Zr$_3$Nb$_2$MoN$_6$ [#187] / HSE / enthalpy of formation: -1.28 eV/atom
K$_2$ZrTaO$_6$ [#225], neutral nitrogen at an interstitial site, 30-atom cell, from the pure elements / HSE (remark: doubtful: it includes the strain energy of another functional's geometry) / formation enthalpy: -1.57 eV
Ba$_2$Ca$_2$As$_2$O [#139], neutral vacancy on the arsenic sublattice, 35-atom cell, from the pure elements / GGA-PBEsol / formation enthalpy: 3.62 eV
PdSnS [#29], (010) surface, 6.1 Å film / GGA-PBEsol / mean nearest-neighbour (NN) spacing: 2.397 Å / film thickness measured between the outermost atomic centers: 3.943 Å / smallest interatomic separation: 2.340 Å